B2AsSb in R3m, -0.75% uniaxial strain along [0001] | RPBE | harmonic mean of the directional hole effective masses: 0.215 m_e | E_strain: 0.765 meV atom⁻¹ | σ (uniaxial, tension positive): -1.944 GPa
delafossite copper(I) gallium oxide, at 2.5 GPa | PBEsol | lowest optical phonon frequency at Γ (imaginary shown as negative): 126.0 cm⁻¹ | phonon thermal conductivity κph in the plane normal to c at 300 K: 24.23 W/mK
MgZnTe2 in P-4m2 | PBEsol | mass density: 4.687 g cm⁻³ | average nearest-neighbor distance: 2.679 Å | cell parameter a: 4.400 Å | c-axis length: 6.313 Å | average of the 4 shortest interatomic distances from the Mg site: 2.768 Å
copper indium oxide in #166, on the lattice of CuRhO2 | PBEsol | average nearest-neighbor distance: 1.829 Å | average of the 6 shortest interatomic distances from the In site: 2.075 Å